{"compound": "Ga vacancy near the GaN(1-100)/SiO2 interface", "system": "interface 2, 3.4 Å into GaN, 4×N coordination", "method": "HISS", "remark": "one site in one model; the defect moves or rebonds away from this site; the same calculation in HSE06 missed its lab check", "thermodynamic charge-state transition energy (+3/+2) from the valence band top of GaN [eV]": 1.38, "thermodynamic charge-state transition energy (+2/0) from the valence band top of GaN [eV]": 0.99}